At the SG4 level, Y2Pt4ZnGa3 [C222] shows a density of states within about 0.4 eV of the Fermi level of 0.469 states/eV per atom.

According to HSE03, a Nb dopant on a Ti site (NbTi) (3-fold site) in Ti4GaC3 MAX phase (3.12% Nb) has a density of states within about 0.4 eV of the Fermi level of 0.210 states/eV per atom.

At the optB88-vdW level, a neutral As antisite on the P site (AsP) (site 2 of 2) in La6As2P3Se [P-1] (36-atom cell) shows a density of states within about 0.4 eV of the Fermi level of 0.215 states/eV per atom.

At the r2SCAN level, half-Heusler ErNiSb [F-43m] shows a density of states within about 0.4 eV of the Fermi level of 1.347 states/eV per atom, a spin polarisation near the Fermi level of -95.83 % and a largest spin moment on one atom of 2.946 μB.